Within r2SCAN+rVV10, Sc<sub>2</sub>GeN(10-11) surface (P6<sub>3</sub>/mmc) is found to have a surface energy of 1.71 J/m2. Within DFT (r2SCAN), BiCuS (P1) is found to have a density of 7.06 g/cm³, an energy above competing phases of 75 meV/atom, a cohesive energy of 3.21 eV/atom and a states at Fermi level of 0.09 per eV per atom.